Computed values

We ran PBE+D3(BJ) on a two-dimensional structure of ordered InSe0.5S0.5 (space group R3m) (thickness of 2 layers) (remark: doubtful) and found that its conduction band minimum below the vacuum level is 4.86 eV.

When a (001) film of TiO2 (about 9 Å thick) is calculated with DFT-r2SCAN, the conduction band minimum below the vacuum level is 3.88 eV.